Computed values

* tantalum pentoxide (Ta2O5) (I4/mmm), at 3 GPa: PBE a-axis length 5.278 Å, c 9.492 Å, mass density 5.550 g/cm^3, mean nearest-neighbor separation 1.910 Å, minimum first-shell coordination distance d_min of Ta 1.884 Å, longest Ta bond length in the first coordination shell 1.929 Å [observed: Ta2O5 (orthorhombic) at ambient pressure: density 8.27 g/cm³]
* Ni8Nb6Be15 (Fm-3m): PBE average volume per atom 10.6 A^3/atom
* Zr3Ge3N8 (C2), -0.5% biaxial strain in the (100) plane: r2SCAN m_h* (harmonic average over directions) 1.060 m0, total energy per atom referenced to zero strain 0.377 meV atom⁻¹, mean biaxial stress (tension positive) -0.853 GPa
* ordered Ru2Ge0.5Si0.5 (P-6): PBEsol (remark: doubtful: it includes the strain energy of another functional's geometry) enthalpy of formation -0.12 eV atom⁻¹
* AlB2N3 (Cm): rev-vdW-DF2 minimum first-shell coordination distance d_min of Al 1.837 Å, longest Al bond length in the first coordination shell 1.971 Å
* ordered CuIn0.5Al0.5O2 (C2/m): SevenNet-l3i5 (machine-learned potential) bulk elastic modulus 148 GPa
* ordered Sr0.5Ca0.5HfO3 (P4/mmm): HSE06 calculated band gap 5.32 eV
* kesterite CZTS, +1.6% uniaxial strain along [001]: WC calculated band gap 0.00 eV
* ordered ZnScAl0.5Ga0.5O4 (Pm): PBEsol effective mass of electrons 0.37 m0
* Bi2Mg2Ca (P-3m1), +0.5% uniaxial strain along [1-100]: PET-OMat-S (machine-learned potential) total energy per atom referenced to zero strain 0.117 meV atom⁻¹, tension-positive uniaxial stress 0.252 GPa
* Nb2CN (C2/m): TPSS DOS within ~0.2 eV of E_F 0.353 states/eV per atom
* ordered Ge0.5Si0.5O2 (Cmmm), +3% uniaxial strain along [010]: optB88-vdW (remark: without LO-TO splitting) highest optical phonon frequency at Γ 821 cm-1